First-principles data

| Compound | Symmetry | System | Theory | Result |
|---|---|---|---|---|
| AgBiSBr2 | Cmcm | - | LDA | calculated electronic band gap 0.4 eV |
| Ca2SSe | R-3m | - | DD-PBE0 | calculated electronic band gap 3.4 eV |
| GaAl$_2$As$_2$Sb | I$\bar{4}$m2 | at 6 GPa | PET-OMat-S (machine-learned potential) | V/N 24 Å3/atom |
| Rb$_2$LiAlF$_6$ | P$\bar{3}$m1 | - | PET-MAD-S 1.6 (machine-learned potential) | V/N 15 Å3/atom |
| ordered Mo$_{0.75}$W$_{0.25}$O$_3$ | P1 | - | GGA-PBEsol | V/N 14 Å3/atom |
| MgCd2SeSTe | Cm, no. 8 | +1% biaxial strain in the (001) plane | PET-OMat-S+D3(BJ) (machine-learned potential) | E(ε) − E(0) 0.904 meV/atom; average in-plane stress (tensile positive) 0.508 GPa |
| Nb$_4$B$_2$SnO | P$\bar{6}$m2 | - | r²SCAN | wavenumber of the lowest-lying optical phonon at the Brillouin zone centre (negative if imaginary) 59.94 cm⁻¹ |
| Au$_4$AgSn$_3$ | Pmm2 | - | WC | density of states within about 0.2 eV of the Fermi energy 0.390 states/eV per atom |